| compound | symmetry | system | functional | remark | result |
|---|---|---|---|---|---|
| V_O near the a-HfO2/a-InGa3Zn2O8 interface | - | 0.7 Å into the amorphous InGa3Zn2O8 from interface 1, total charge 0, reaction: the O vacancy + H2 → 2 H on its cations | r2SCAN+rVV10 + transition-state theory with a kT/h prefactor | one path at one site in one model; an end point may not be fully relaxed; more than one step, with one saddle converged; not checked against measurements | log10(k_f/s⁻¹) with zero-point energy correction at 125 °C -4.0; log10(k_f/s⁻¹) with zero-point energy correction at 400 °C 3.1 |
| Heusler Au2ZrIn | Fm-3m | r2SCAN structure | LAK | - | ballistic conductance per unit area across the (001) plane 0.491 ×10¹⁵ S/m²; ballistic conductance per unit area across the (110) plane 0.508 ×10¹⁵ S/m²; ballistic conductance per unit area across the (111) plane 0.542 ×10¹⁵ S/m² |
| fragmentation of the adsorbed aluminum amidinate Al(Me-amd)(C2H5) into Al(Me-amd)* + C2H5* on Al3Sc(111) terminated by a layer of aluminum and scandium atoms | - | Me-amd: N,N'-dimethylacetamidinate | rev-vdW-DF2 | this method missed its lab check | reaction barrier measured from the adsorbed reactant 1.11 eV |
| c-In2O3 | - | defect pair of Ge replacing In and the F interstitial (Ge(In)–F(i)), charge +1, spin 1/2, on the In site with 6 O at a mean 2.18 Å, about C1 symmetry, nucleus: In with 1 F at 2.14 Å and 6 O at 2.14 to 2.29 Å, 2.29 Å from the atom with the most spin | PBEsol on HSE06 geometries | a lower, rearranged state exists | e²Qq/h of ¹¹⁵In -105 MHz; spin-up minus spin-down electron count in the atom's Voronoi cell -0.003 electrons |
| single Cu atom adsorbed on a pseudomorphic Ir single layer on Cu(111) | - | - | r2SCAN+rVV10 | the program warned about an electronic state; the added element's arrangement is assumed | d_min(adatom–Ir) at the saddle point of the lowest-energy hopping path 2.50 Å; vertical distance above the clean surface's outermost atom at the saddle of the minimum-barrier hop 2.07 Å; Bader charge at the saddle point of the lowest-barrier hop 0.35 e; size of the adatom's Hirshfeld spin moment at the activated state of the easiest hop 0.00 μB |
| P at the Σ7 (321)[-111] STGB of bcc W | - | minimum-energy interstitial configuration, one solute per 0.94 nm² | DFT-r2SCAN | this method missed its lab check | dopant or impurity segregation energy, bulk W substitutional site as zero (negative if trapped) -2.62 eV |
| α-cristobalite SiO2(101) at a coverage of 4.9 Cl nm⁻² | - | reaction BuSH → SBu* + H* (by S-H scission, opening one of the surface's Si-O bonds; BuSH = butanethiol), 1.63 nm² periodic slab model | rev-vdW-DF2//r2SCAN+rVV10 | not checked against measurements | reaction energy with the products still adsorbed, referenced to the separated reactants 0.99 eV |
| LiO3Ta | R3c, no. 161 | LiNbO3-type crystal, [2-1-10] compressive loading, cell otherwise free to relax | RPBE | not checked against measurements | compressive σ_ideal (Cauchy stress, first peak) 19.3 GPa; engineering compressive strain at the ideal compressive strength 12 % |
| amorphous Al2O3 surface at a coverage of 7.2 F atoms per nm² | - | C atom (bonded to 3 H and N; one of 6 alike) of intact adsorbed SiH(NMe2)3, surface coverage 0.90 nm⁻² | r2SCAN on r2SCAN+rVV10 geometries | one small patch, and a learned potential made the glass; the surface is metastable, as it has a lower form | atoms-in-molecules (AIM) charge on C in the ground state 0.41 e; Bader atomic charge q(C) in the core-hole final state, hole charge counted -0.74 e; adsorbate Bader electron gain in the core-hole state (overstates charge transfer) 0.07; highest minus lowest initial-state C 1s core-level shift (CLS) among like atoms 0.49 eV |
| polar orthorhombic HfO2 | Pca21, no. 29 | Mg interstitial (Mg(i)), in the lowest-lying minimum on its diffusion path | DFT-r2SCAN | not checked against measurements | relaxation volume of the defect with charge +2, electron chemical potential at the VBM 15.7 Å3; relaxation volume ΔV_rel of the +2 charge state, Fermi energy at the conduction band edge 19.3 Å3 |
| dissociation of adsorbed CH3C(CH2)OH into adsorbed CH3C(CH)OH and H on Rh(111) | - | - | harmonic transition-state theory on r2SCAN+rVV10//rev-vdW-DF2 | the same calculation in rev-vdW-DF2 missed its lab check on barriers; the slab's lower magnetic state isn't used | log10 of the rate constant of the forward reaction in s⁻¹ at 200 °C 10.9; log10 of the rate constant of the forward reaction in s⁻¹ at 300 °C 11.3; log10 of the rate constant of the forward reaction in s⁻¹ at 400 °C 11.6; 300 °C reverse rate constant per site at unit coverages, log10(k/s⁻¹) 7.7; log10 of the probability of reaction per surface impingement from the gas at 300 °C 0.0 |
| amorphous In-Ga-Zn-O (In:Ga:Zn = 1:3:2) | - | O atom (bonded to 1 In, 1 Ga and 2 Zn at 1.84 to 2.14 Å), no defects, quench #2 | HSE06 on r2SCAN geometries | such values missed their lab check; a learned potential made the glass | ¹⁷O QCC (C_Q) 3.07 MHz |
| clean (2 × 1) Si(001) surface | - | band of the symmetric Si-Cl stretch of Cl bonded to Si (one mode per cell) at the reacting site after the step SiH2Cl2(g) → SiHCl2* + H* (at the two atoms of one dimer (bare Si and bare Ge)), slab model with a cell area of 2.4 nm² | DFT-PBEsol | not checked against measurements; the product may have lower forms | I_IR per cell (E ⊥ surface) 37 km/mol |
| gas-phase reaction SiMe3(NEt2) + NH3 → SiMe2(NH2)(NEt2) + CH4 | - | - | ωB97M-V//PBE0-D3(BJ) | not checked against measurements; the barrier from the reactants' complex may be much higher | enthalpy of activation at 298 K (one step, relative to separated reactants) 212.2 kJ/mol; activation Gibbs energy ΔG‡ at 298 K and 1 bar for a single step, with separated reactants as the zero of energy 261 kJ/mol; activation Gibbs energy ΔG‡ at 500 K and 1 bar for a single step, with separated reactants as the zero of energy 294 kJ/mol; activation Gibbs energy ΔG‡ at 700 K and 1 bar for a single step, with separated reactants as the zero of energy 326 kJ/mol |
| OZn | - | defect pair of N replacing O and a Zn interstitial (N(O)–Zn(i)), charge +1, atom: O with 5 Zn at 2.01 to 2.32 Å, 2.3 Å from the defect | DFT-r2SCAN | - | QTAIM atomic charge of O in the ground state -1.29 e; Δq_Bader(O) relative to the pristine bulk -0.02 e |
| bare Ru(0001) | - | C atom (bonded to 3 H and Si; one of 3 alike) of intact adsorbed SiMe3F, coverage 0.99 per nm² | r2SCAN+rVV10 | at best metastable, as a reacted form is lower | minimum bond distance r_min(C–H) 1.09 Å; largest bonded C–H distance 1.10 Å; C–Si bond length 1.85 Å; z − z(top heavy atom of the adsorbate-free surface) 3.6 Å |